tellurium-doped 3C-SiC (F-43m) with [Te_Si] = 4.5×10²⁰ cm⁻³ (0.926% of that sublattice) (periodic charge-neutral doping, pristine r2SCAN lattice constants, SOC not included) was studied in r2SCAN (remark: the same calculation in HSE06 missed its lab check), where its Fermi level above the valence band edge equals 2.093 eV, its optical effective mass of the electrons equals 0.361 m_e and its unscreened plasma energy equals 1.85 eV.

R3m-structured InGaZnO₄ with 7.7×10²⁰ Ta atoms per cubic centimeter in place of 6.25% of its In atoms (gallium and zinc occupying different crystal layers, neutral dopant superlattice, r2SCAN cell parameters of the undoped host, SOC excluded) was studied in TASK on r2SCAN geometries (remark: the same calculation in HSE06 missed its lab check; the Fermi level is uncertain), where its Fermi level above the valence band edge equals 3.880 eV and its rise of the absorption edge equals 1.243 eV.

Within r2SCAN, arsenic-doped 3C-SiC (F-43m) with [As_Si] = 7.6×10²⁰ cm⁻³ (1.56% of that sublattice) (periodic charge-neutral doping, pristine r2SCAN lattice constants, SOC not included) (remark: the same calculation in HSE06 missed its lab check) is found to have a Fermi level above the valence band edge of 2.126 eV, an optical effective mass of the electrons of 0.346 m_e and a unscreened plasma energy of 1.74 eV.

Fd-3m Ge with [Sb_Ge] = 1.4×10²¹ cm⁻³ (3.12% of lattice sites) (periodic dopants in charge state q = 0, undoped lattice parameters from r2SCAN, w/o SOC, CB edge taken as Ec(L)) was studied in r2SCAN (remark: the same calculation in HSE06 missed its lab check; the sampled k-points may miss some valleys), where its Fermi level above the valence band edge equals 0.961 eV, its rise of the absorption edge equals 0.622 eV, its optical effective mass of the electrons equals 0.203 m_e and its unscreened plasma energy equals 3.05 eV.